[PET-OMAD-S (machine-learned potential)] In5AlN4As2 in #8: Voigt–Reuss–Hill shear modulus = 40.06 GPa, Young's modulus (Voigt–Reuss–Hill average) = 105.2 GPa, VRH Poisson's ratio = 0.313, Vickers hardness (empirical model) = 6.049 GPa, longitudinal sound velocity vl (polycrystalline) = 4.907 km s⁻¹, vt (polycrystal) = 2.558 km s⁻¹
[EAM (force field)] ordered W0.5Mo0.5 in #65, under biaxial strain of +0.8% in the (100) plane: atomic volume = 16 Å^3/atom
[GGA-PBE] Nb2O5 in #25, under biaxial strain of -0.8% in the (010) plane: calculated bandgap = 1.3 eV; vs experiment: unstrained Nb2O5 (orthorhombic, Pbam): band gap = 3.5 eV
[HSE06@PBE] PbS2O5 in #14, under biaxial strain of +3% in the (001) plane: calculated bandgap = 5.0 eV
[GGA-PBE] SnSrHfTiO6 in #216: calculated smallest direct gap = 2.539 eV
[GGA-PBE] HfSTe, sheet: density of states N(E) averaged over approximately EF ± 0.2 eV = 0.237 states/eV per atom
[DFT-LDA] Ir2Au2Ga3Al3 in #6, +0.8% strain applied along the [001] axis: largest Au–ligand distance in the first coordination shell = 3.159 angstrom, average lateral strain = -0.246 %
[GGA-PBEsol] CrAl2N3 in #59 (remark: not the ground state): calculated bandgap = 0.0 eV
[GGA-PBEsol] Cd3Se2Te in #186: atomic volume = 30 Å^3/atom
[r²SCAN] SnSSe, free-standing 2D crystal: calculated smallest direct gap = 0.966 eV
[GGA-PBEsol] Sr2CuWS6 in #225: density of states N(E) averaged over approximately EF ± 0.2 eV = 0.497 states/eV per atom
[GGA-PBE] Pt4SiGe in P-6m2 (remark: doubtful: it includes the strain energy of another functional's geometry): ΔEf = -0.3 eV per atom
[DFT-LDA] alpha-NaS (remark: doubtful: it includes the strain energy of another functional's geometry): ΔEf = -0.9 eV per atom; vs experiment: formation enthalpy = -94.9 kcal/mol for Na2S2, or -1.03 eV/atom (298 K)
[GGA-PBE] orthorhombic tridymite (SiO2) in #20, -1.5% strain applied along the [010] axis: total energy per atom referenced to zero strain = 0.602 meV/atom, axial stress under uniaxial loading (tensile positive) = -0.870 GPa
[GGA-PBE] KNaPbN2 in #115, +1.5% axial strain along [110] at fixed cross-section: mean nearest-neighbour distance = 2.476 angstrom, distance from lead to the closest atom in its first coordination shell = 2.364 angstrom, largest Pb–ligand distance in the first coordination shell = 2.364 angstrom
[GGA-PBE] Ga2AlNAs2 in #44: ρ_calc = 4.886 g/cm3, mean nearest-neighbour distance = 2.243 angstrom, unit-cell edge length a = 3.743 angstrom, lattice parameter b = 3.833 angstrom, c-axis lattice parameter = 15.65 angstrom, mean N-site bond distance (CN = 4) = 2.097 angstrom